DFT results

At the rev-vdW-DF2 level, Hf2CrIn (P4/mmm) (+2.4% uniaxial strain along [100]) shows a density of states within about 0.2 eV of the Fermi level of 0.714 states/eV per atom, a mean Fermi velocity of 3.131 10⁵ m/s, an energy relative to the unstrained cell of 3.895 meV/atom and a uniaxial stress, positive in tension of 2.714 GPa.
According to MS-PBEl, orthorhombic Cu3SbS2Te2 (Cmm2) has a density of states within about 0.2 eV of the Fermi level of 0.258 states/eV per atom.
According to vdW-DF-cx, tetragonal GaMo2Ti (P4/mmm) has a density of states within about 0.2 eV of the Fermi level of 0.529 states/eV per atom.
At the HSE level, tetragonal CuMg4Si (I422) shows a density of states within about 0.2 eV of the Fermi level of 0.306 states/eV per atom.